First-principles data

AgCu2PS4 (I-42m), Cd substituting for Cu, 1 in 8 | r²SCAN | cell parameter a 5.558 angstrom | lattice parameter c 9.860 angstrom | average distance from the dopant site to its 4 nearest neighbors 2.527 angstrom | relative change in volume per atom 3.338 %
La3Rh7Au2 (C2/m) | r²SCAN | cell parameter a 9.359 angstrom | lattice constant b 5.403 angstrom | lattice parameter c 9.402 angstrom
In2SnSe3 (P21/m) | HLE17 | calculated largest spacing between adjacent energy levels near the Fermi level 0.839 eV | calculated highest occupied to lowest unoccupied eigenvalue gap 0.839 eV
tetragonal HfTiRh6 (P4/mmm, #123), neutral Ti-on-Hf antisite defect (TiHf), 32 atoms per supercell, pure elements as reference | vdW-DF-cx (remark: doubtful: it includes the strain energy of another functional's geometry) | energy of formation 0.45 eV
trigonal SrCu2GeS4 (P3_221, #154), neutral S-site vacancy (VS) (site 1 of 2), 24 atoms per supercell, pure elements as reference | BEEF-vdW (remark: doubtful: it includes the strain energy of another functional's geometry) | energy of formation 1.71 eV
L12 TaCo3, Ga at the Ta position (GaTa), 1 of 8 replaced | r²SCAN+SOC | ΔE_sub 1.14 eV
Ba2IrNiZn6 (R-3m), (10-10) surface, 7.6 Å film | r²SCAN | average nearest-neighbour interatomic distance 2.527 angstrom | slab thickness between the outermost nuclei 7.381 angstrom | minimum atomic pair distance r_min 2.312 angstrom
MoIrO6 (P4/mnc), Pt substituting for Ir, 1 in 4 | HSE06 (remark: doubtful: the cell isn't fully relaxed) | density of states within about 0.4 eV of the Fermi energy 0.238 states/eV per atom
rhombohedral K3Au3As2 (R-3m, #166), neutral K-site vacancy (VK) (14-fold site), 32 atoms per supercell, pure elements as reference | PBEsol | energy of formation 1.85 eV
rhombohedral Cu4Al3 (R3m, #160), (11-20) facet, 6.8 Å thick layer | BLYP | calculated electronic band gap 0.00 eV [expt.: bulk Cu4Al3 (monoclinic): band gap 0 eV (metallic, no gap)]
trigonal Ca2PbI6 (P-31m, #162) | rVV10 | B0 17 GPa
monoclinic RbGeF2Cl (P2_1/m, #11), (010) facet, 18.0 Å thick layer | PBEsol+D3(BJ) | calculated electronic band gap 3.54 eV
MoP (P63/mmc), neutral Mo vacancy, under +1% of biaxial strain in the (0001) plane, 36-atom cell | PBEsol | mean outward NN displacement Δr around the defect -0.086 angstrom | largest displacement magnitude among host-lattice atoms 0.087 angstrom
hexagonal ScAu5 (P-62m, #189) | HSE06 | calculated electronic band gap 0.00 eV
Sr2Ag3In6 (P31m), neutral H interstitial, 33-atom cell | HISS | density of states within about 0.4 eV of the Fermi energy 0.324 states/eV per atom
orthorhombic Zn3SSeTe (Imm2, #44), (100) facet, 8.1 Å thick layer | r²SCAN+D3(BJ) (remark: doubtful: it includes the strain energy of another functional's geometry) | specific surface energy 0.50 J m⁻²
Sc4Pd2Ag, (0001)-oriented film, roughly 15 angstroms thick, using the ordered phase's crystallographic axes, outermost scandium atoms replaced by zirconium | HSE06 | E_vac − EF 2.72 eV
orthorhombic LaFeSi2 (Cmcm, #63), (001) facet, 10.0 Å thick layer | PBEsol | magnetic moment per atom 0.22 μ_B/atom
tetragonal HfTiPdCu (P4mm, #99) | r²SCAN (remark: doubtful) | ⟨vF⟩ 3.928 10⁵ m/s
tetragonal Co4Ni (I4/m, #87) | MEAM (force field) | G_VRH 85.19 GPa | Young's modulus E in the Hill approximation 223.8 GPa | elastic stiffness c11 302.6 GPa | elastic stiffness c12 148.5 GPa | elastic stiffness c13 152.3 GPa | elastic stiffness c33 287.6 GPa
tetragonal YFe4As2 (P4_2/mnm, #136), (100) facet, 3.6 Å thick layer | r²SCAN (remark: doubtful) | specific surface energy 1.56 J m⁻²
VAu3 (I4/mmm) | r²SCAN | density of states within about 0.4 eV of the Fermi energy 0.670 states/eV per atom | maximum local spin moment 2.562 μB
tetragonal Nb5Te4 (I4/m, #87), Ge at the Nb position (GeNb) (12-fold site), 1 of 15 replaced | PBEsol | density of states within about 0.4 eV of the Fermi energy 0.607 states/eV per atom
tetragonal ScHf2Al9 (P4/mmm, #123), neutral Hf-on-Al antisite defect (HfAl) (site 3 of 4), 24 atoms per supercell, pure elements as reference | r²SCAN+SOC (remark: doubtful: it includes the strain energy of another functional's geometry) | energy of formation 0.63 eV